Simulation summary

formula; case; theory; remark; result
m-HfO2; W atom occupying a Hf lattice site paired with interstitial O, charge 0, atom: Hf with 8 O at 2.05 to 2.34 Å, 2.2 Å from the defect; r2SCAN ΔSCF; "such values missed their lab check, which had only other elements; the frozen core may make Hf's shifts 10 to 20% too large"; "Hf 4f XPS chemical shift relative to the defect-free host 0.34 eV; Hf 4f BE shift due to initial-state effects, relative to the perfect lattice 0.45 eV; core-hole screening component of the hafnium 4f XPS chemical shift vs. the defect-free crystal -0.11 eV"
non-crystalline HfO2 layer over a non-crystalline SiO2 underlayer; "Hf atom (bonded to 6 O at 1.97 to 2.73 Å; 2.1 Å from the defect's centre; 4.8 Å into the amorphous HfO2 from the interface) at an O vacancy (charge +1; spin moment 1 μB; 5.5 Å into the amorphous HfO2 from the interface) in a stack"; r2SCAN ΔSCF on HSE06 geometries; "atoms' shifts narrowly missed their lab check; one small model of the interface; the mean of any spin-split line; the frozen core made Hf's shifts 21% too large in test molecules"; Hf 4f binding energy shift relative to the average inside the defect-free amorphous HfO2 -0.60 eV